Calculated properties

* As1 Bi1 P4 Sc6 (space group #12): r2SCAN density 4.586 g/cm³, mean distance to the nearest neighbour 2.648 Å, lattice constant a 6.708 Å, lattice constant b 11.62 Å, lattice constant c 6.695 Å, β of the conventional cell 110.0 °
* ordered Mg$_{0.5}$Cd$_{0.5}$S (space group #156): PBEsol density 3.519 g/cm³, mean distance to the nearest neighbour 2.470 Å, lattice constant a 4.078 Å, lattice constant c 6.581 Å, mean distance from the Cd site to its 4 nearest neighbours 2.518 Å
* Ge4 Hf2 Ni4 W1 (space group #71): r2SCAN density 11.31 g/cm³, mean distance to the nearest neighbour 2.436 Å, lattice constant a 3.908 Å, lattice constant b 6.285 Å, lattice constant c 12.74 Å, mean distance from the W site to its 6 nearest neighbours 2.668 Å
* MnBGe (space group P21/m): r2SCAN density 7.209 g/cm³, mean distance to the nearest neighbour 2.021 Å, lattice constant a 4.196 Å, lattice constant b 2.948 Å, lattice constant c 5.240 Å, β of the conventional cell 100.4 °
* As2 Bi1 Ni2 Sb1 (space group #4): r2SCAN density 8.846 g/cm³, mean distance to the nearest neighbour 2.473 Å, lattice constant a 6.073 Å, lattice constant b 6.084 Å, lattice constant c 6.078 Å, β of the conventional cell 91.42 °
* As2 Eu1 Pt1 (space group #63): PBEsol density 9.954 g/cm³, mean distance to the nearest neighbour 2.627 Å, lattice constant a 4.340 Å, lattice constant b 16.38 Å, lattice constant c 4.664 Å, mean distance from the Eu site to its 15 nearest neighbours 3.336 Å
* Nb4CoNi3Si4 (space group Pm): r2SCAN density 7.467 g/cm³, mean distance to the nearest neighbour 2.393 Å, lattice constant a 6.213 Å, lattice constant b 3.653 Å, lattice constant c 7.044 Å, β of the conventional cell 90.28 °
* C3 In1 Lu1 N6 (space group #146): HSE06 density 4.178 g/cm³, mean distance to the nearest neighbour 1.409 Å, lattice constant a 6.209 Å, lattice constant c 14.64 Å, mean distance from the In site to its 6 nearest neighbours 2.263 Å
* NbPt2SSe5 (space group P3m1): r²SCAN+D3(BJ) density 7.836 g/cm³, mean distance to the nearest neighbour 2.517 Å, lattice constant a 3.616 Å, lattice constant c 17.03 Å, mean distance from the Nb site to its 6 nearest neighbours 2.623 Å
* Pb4SSe2Te (space group R3m), R3m order with 30% unlike pairs: HSE06 density 7.970 g/cm³, mean distance to the nearest neighbour 3.075 Å, lattice constant a 4.386 Å, lattice constant c 86.00 Å
* Sc4AsTeSeS (space group Imma), Imma order with 50% unlike pairs: r2SCAN density 4.899 g/cm³, mean distance to the nearest neighbour 2.669 Å, lattice constant a 7.742 Å, lattice constant b 7.836 Å, lattice constant c 11.03 Å
* Cu3Se2 (space group Cmcm): PBEsol density 7.516 g/cm³, mean distance to the nearest neighbour 2.510 Å, lattice constant a 3.617 Å, lattice constant b 12.17 Å, lattice constant c 6.996 Å, mean distance from the Cu site to its first shell of neighbours 2.660 Å; vs experiment: Cu3Se2 (umangite, tetragonal, P-421m): density 6.604 g/cm³ (298 K, natural mineral)
* Ge1 Nb2 Pt2 Si1 (space group #26): r2SCAN density 11.99 g/cm³, mean distance to the nearest neighbour 2.493 Å, lattice constant a 3.850 Å, lattice constant b 7.486 Å, lattice constant c 6.504 Å, mean distance from the Pt site to its 4 nearest neighbours 2.470 Å
* Nb1 O3 Pb1 (space group #221): r2SCAN density 8.648 g/cm³, mean distance to the nearest neighbour 2.197 Å, lattice constant a 4.058 Å, mean distance from the Nb site to its 6 nearest neighbours 2.029 Å
* Ag1 Cu1 In5 (space group #107): PBEsol density 8.293 g/cm³, mean distance to the nearest neighbour 2.931 Å, lattice constant a 3.147 Å, lattice constant c 30.14 Å, mean distance from the In site to its 12 nearest neighbours 3.176 Å
* In1 Ni4 (space group #74): r2SCAN density 9.408 g/cm³, mean distance to the nearest neighbour 2.437 Å, lattice constant a 3.925 Å, lattice constant b 5.172 Å, lattice constant c 12.16 Å, mean distance from the Ni site to its first shell of neighbours 2.584 Å
* C3 Hf1 Si2 (space group #156): r²SCAN+rVV10 density 6.507 g/cm³, mean distance to the nearest neighbour 1.871 Å, lattice constant a 2.868 Å, lattice constant c 9.696 Å, mean distance from the Hf site to its 7 nearest neighbours 2.799 Å
* Mo2SSe3 (space group P-1): r²SCAN+rVV10 density 6.163 g/cm³, mean distance to the nearest neighbour 2.470 Å, lattice constant a 6.515 Å, lattice constant b 6.762 Å, lattice constant c 7.180 Å
* Co1 Hf6 Te2 (space group #189): r2SCAN density 12.58 g/cm³, mean distance to the nearest neighbour 2.773 Å, lattice constant a 7.683 Å, lattice constant c 3.576 Å, mean distance from the Te site to its 9 nearest neighbours 2.966 Å
* Mo2 Ta1 (space group #227): r2SCAN density 12.14 g/cm³, mean distance to the nearest neighbour 2.773 Å, lattice constant a 7.416 Å, mean distance from the Mo site to its 6 nearest neighbours 2.622 Å
* Fe1 O3 Pt1 (space group #65): r2SCAN density 9.120 g/cm³, mean distance to the nearest neighbour 1.951 Å, lattice constant a 6.903 Å, lattice constant b 9.913 Å, lattice constant c 3.182 Å, mean distance from the Fe site to its 4 nearest neighbours 1.988 Å
* Pd2 Rh5 Zn1 (space group #139): r2SCAN density 11.73 g/cm³, mean distance to the nearest neighbour 2.681 Å, lattice constant a 3.813 Å, lattice constant c 15.44 Å, mean distance from the Rh site to its 12 nearest neighbours 2.702 Å
* Ag1 Al1 Se3 Zn1 (space group #8), ordered Cm structure with 57% unlike-atom pairs: HSE06 density 4.964 g/cm³, mean distance to the nearest neighbour 2.426 Å, lattice constant a 7.157 Å, lattice constant b 12.25 Å, lattice constant c 7.168 Å, β of the conventional cell 111.5 °
* Bi1 F9 Mn2 (space group #164): r2SCAN density 4.064 g/cm³, mean distance to the nearest neighbour 1.951 Å, lattice constant a 5.686 Å, lattice constant c 7.147 Å, mean distance from the Mn site to its 6 nearest neighbours 1.929 Å
* Ag6 Cu2 In1 (space group #71): r2SCAN density 9.928 g/cm³, mean distance to the nearest neighbour 2.770 Å, lattice constant a 4.021 Å, lattice constant b 8.582 Å, lattice constant c 8.620 Å, mean distance from the Ag site to its 12 nearest neighbours 2.861 Å
* Ge3 S1 Se2 Te3 (space group #156): r²SCAN+rVV10 density 5.820 g/cm³, mean distance to the nearest neighbour 2.629 Å, lattice constant a 3.656 Å, lattice constant c 19.49 Å, mean distance from the Ge site to its 6 nearest neighbours 2.674 Å
* CuCd2ScTe4 (space group C2): HSE06 density 5.311 g/cm³, mean distance to the nearest neighbour 2.703 Å
* Cd5 Hg1 S4 Te2 (space group #156): r2SCAN density 5.552 g/cm³, mean distance to the nearest neighbour 2.616 Å, lattice constant a 4.327 Å, lattice constant c 21.14 Å, mean distance from the Hg site to its 4 nearest neighbours 2.721 Å
* antimony(III) fluoride (SbF$_{3}$) (space group #194): HSE06 density 6.095 g/cm³, mean distance to the nearest neighbour 2.268 Å, lattice constant a 4.022 Å, lattice constant c 6.953 Å, mean distance from the Sb site to its 11 nearest neighbours 2.475 Å; vs experiment: SbF3 (orthorhombic, Ama2): density 4.38 g/cm³ (298 K)
* Au5 Cd1 (space group #189): r2SCAN (remark: doubtful) density 16.94 g/cm³
* Ag2 Ge1 Hg1 Se1 Te3 (space group #40): r2SCAN density 6.401 g/cm³, mean distance to the nearest neighbour 2.611 Å, lattice constant a 8.938 Å, lattice constant b 8.808 Å, lattice constant c 12.53 Å
* Co4 K1 Rb1 Te4 (space group #12), magnetic moments reversed on every other (110) plane: PBEsol density 6.350 g/cm³, mean distance to the nearest neighbour 2.682 Å